PET-OMat-S (machine-learned potential) run on YSb2 (space group P6/mmm) finished: volume = 27.2 Å³/atom
PBE run on LaRu2Cd2B (space group P4/mmm, No. 123), (001) plane strained biaxially by +4.5%, remaining dimensions unchanged finished: computed band gap = 0.00 eV
SevenNet-0 (machine-learned potential) run on LiGaSe2 (space group R3m) finished: bulk modulus = 30 GPa
SevenNet-0 (machine-learned potential) run on Li2TaSe2 (space group P-4m2, No. 115) finished: formation energy = -0.50 eV/atom
PBEsol run on CdZn3SeTe3 (space group P3m1, No. 156) finished: volume = 28.0 Å³/atom
PBE run on La3Ni2Ga9 (space group Immm, No. 71) finished: net magnetic moment = 0.00 μB/atom
PBEsol run on hafnium(IV) silicate (HfSiO4) (space group C2/c, No. 15), same cell size and shape as GeSiO4 finished: hole mass (harmonic mean over directions) = 1.681 m_e
HSE06@PBE run on rhombohedral Pb3P2O8, (11-20) plane strained biaxially by +3%, remaining dimensions unchanged finished: computed band gap = 4.42 eV
GLLB-SC run on ordered Hf0.75Zr0.25O2 (space group P-4m2, No. 115), biaxial ε_∥ = +2%, (100) plane finished: hole mass (harmonic mean over directions) = 1.765 m_e
PBEsol run on Cu3Au-type PtNi3 finished: net magnetic moment = 0.59 μB/atom; vs lab value: saturation moment per atom 0.38 μB (Cu3Au type (L1_2), ordered, annealed, ordered; extrapolated to 0 K)
PBE run on sodium tetrathioarsenate (Na3AsS4) (space group P-421c, No. 114), same cell size and shape as Na3AsSe4 finished: mean distance to the nearest neighbour = 2.493 Å, mean distance from the S site to its first shell of neighbours = 2.211 Å
HSE06 run on HfZrSi2O8 (space group I-4), +1% uniaxial strain along [001] finished: computed band gap = 6.18 eV